compound	symmetry	case	theory	result
SO2	P1	at 0.5 GPa	HSE06+D3	longest center-to-vertex distance in the S coordination polyhedron 1.427 Å; volumetric change -7.151 %
orthorhombic CGe3Si6	Imm2, No. 44	-	LDA	E_form 0.25 eV atom⁻¹